Calculations on the etch step (*O)2SiF2 + COF2(g) → (*O)SiF3 + *OCOF (COF2 breaking the Si-O back bond; once the site has reacted with 1 HF) on amorphous SiO2 with a surface OH density of 4.1 nm⁻² (Si site with initial bond lengths Si-F 1.57, 1.58 Å and Si-O 1.59, 1.61 Å, breaking the 1.61 Å bond, 1.45 nm² cell) with r²SCAN+rVV10 (remark: this method missed its lab check on barriers; one patch of a glass that a learned potential made; one site of one small amorphous model; the surface is metastable, as it has a lower form) yield an intrinsic activation barrier (referenced to the adsorbed reactants) of 1.80 eV, a transition state energy ETS referenced to the free reactants of 1.23 eV and a back-reaction barrier of 1.83 eV. With HSE06-D3(BJ)//r²SCAN+rVV10 with a ωB97M-V cluster correction, we obtain for the reaction H* + H* → H2(g) (recombinative desorption) at the two atoms of one dimer (Si-H and Si-H) on otherwise Cl-covered Si(001)-2×1 (2.36 nm² cell) (remark: r2SCAN+rVV10 missed its lab check on barriers) a reaction barrier of 2.85 eV and an Eb,rev referenced to the adsorbed products of 0.63 eV.